r2SCAN+rVV10 shifted to the HSE06 gap gives Sr$_{2}$ScInSe$_{5}$ [Cmc2$_{1}$] a refractive index n along [100] at λ = 589 nm of 2.85, a RI at 589 nm (along b) of 2.74 and a refractive index n in the crystallographic c direction at λ = 589 nm of 2.83.
r2SCAN shifted to the HSE06 gap+SOC predicts that K$_{3}$Au$_{3}$Sb$_{2}$ [R-3m] has an ordinary-ray index of refraction at a wavelength of 589 nm of 4.31 and a refractive index n in the crystallographic c direction at λ = 589 nm of 5.02.